Calculations on Cd2Fe2OF6 (Fd-3m) with DFT (r2SCAN) yield a largest on-site spin moment of 3.730 μB.